Computed values

According to r2SCAN+rVV10, benzaldehyde adsorbed on dried amorphous SiO2, with strained, exposed Si and 1.4 free OH per nm² (coverage 0.69 per nm², reacted: its O on 1 Si, 1 of its C on 1 O, inserted into a surface bond, and in the surface 1 Si-O bond opened) (remark: this method missed its lab check; one small patch, and a learned potential made the glass; the surface is metastable, as it has a lower form; other products may be lower) has an adsorption energy with surface reaction, referenced to the gas-phase molecule (exothermic negative) of -2.07 eV.
According to one-shot HSE06 on r2SCAN+rVV10 orbitals and geometries, an unsupported (110) nanosheet comprising 8 cationic layers of orthorhombic Pca21-Hf0.5Zr0.5O2 (polar axis: c, ordering: alternate Hf and Zr planes, adsorbate loading per face: 3 HCl per 37 Å²) (remark: not checked against measurements; sensitive to the arrangement of H; the k-mesh can miss a band edge) has a bulk-referenced electron affinity (average of the two surfaces) of 3.60 eV.
According to r2SCAN with half a core hole, an O atom (neighbours Zn at 1.99 Å (which has 4 O), In at 2.15 Å (4 O), In at 2.18 Å (5 O), In at 2.34 Å (6 O); 1.94 Å from the defect) at an O vacancy (charge +2; the missing O was bonded to 2 In and 2 Zn; nearest metals Zn at 2.0 Å, In at 2.2 Å, In at 2.5 Å, Zn at 2.6 Å and Ga at 3.1 Å) in amorphous InGaZnO4 (a-InGaZnO4) (convolved with a 1 eV broadening function, energies calibrated on the observed peak of ZnO) (remark: such values missed their lab check; a learned potential made the glass; includes a lasting rearrangement of the glass) has an oxygen K-edge XAS onset (0.25 Mb cross-section threshold) of 531.40 eV, an absorption-weighted mean photon energy ⟨E⟩ at the O K edge from 528 to 548 eV of 538.30 eV, an O K-edge XAS peak position (1st of 2 peaks) of 533.0 eV and a position of the 2nd of 2 oxygen K-edge absorption peaks of 538.6 eV.
At the harmonic transition-state theory on RPBE//rev-vdW-DF2 level, MoO2Br2* → MoOBr2* + O* on Mo(321) (remark: a pose with a barely broken bond is lower; it probably has a faster way to split; further bonds break past the saddle) shows a log10 of the reverse rate constant in s⁻¹ at 300 °C, per site at unit coverages of 8.5.
At the RPBE//rev-vdW-DF2 level, the reaction chain-C6* → CCCC* + C2* on Si-terminated C54-TiSi2(111) (chain-C6: a chain of bare carbon atoms) (remark: the surface itself rearranges) shows a reaction barrier measured from the adsorbed reactant of 1.15 eV.
According to r2SCAN with spin–orbit coupling + Boltzmann transport with a constant mean free path, AgCdSb (silver cadmium antimonide) (F-43m, #216) (r2SCAN lattice parameters and atomic positions) (remark: the same calculation in r2SCAN missed its lab check; without dispersion, so weakly bound layers or chains may lie too far apart; the mean Hall coefficient's sign depends on the scattering that is assumed) has a low-field ordinary Hall constant at 295 K (positive if hole-like) of -0.704 ×10⁻¹⁰ m³/C.
According to LAK on r2SCAN geometries, an O atom (of a hydroxyl; neighbours In at 2.15 Å (which has 6 O), In at 2.18 Å (6 O), In at 2.54 Å (6 O); H at 0.993 Å; 0.99 Å from the defect) at interstitial H (charge +1; as a hydroxyl; nearest metals In at 2.6 Å, Zn at 2.6 Å, In at 2.7 Å, In at 2.9 Å and In at 3.0 Å) in indium zinc oxide (amorphous, 1 In per 1 Zn) (remark: such values missed their lab check; a learned potential made the glass; includes a lasting rearrangement of the glass) has an electric quadrupole coupling constant C_Q of the O-17 nucleus of -4.93 MHz and a ηQ of 0.58.
According to r2SCAN, Zr at the [1-210](10-11) STGB in hcp Ru (tilt axis [1-210], boundary plane (10-11)) (areal solute density 1/0.66 nm⁻²) (remark: only its sign was checked against measurements) has a change in ideal work of separation per segregant atom, Rice-Wang thermodynamic model, segregant remaining at its as-fractured site (negative if embrittling) of -0.62 eV and an areal change in separation energy caused by the solute, with no solute rearrangement to other sites on the fracture surface of -0.15 J/m².